DFT results

Crystal; Symmetry; Functional; Remark; Mixing energy relative to BaTe and BaSe in the Pm-3m structure [meV per atom]
ordered BaTe₀.₇₅Se₀.₂₅; Im-3m; DFT (PBEsol); doubtful: the cell and its end members may not have kept one structure; 23.01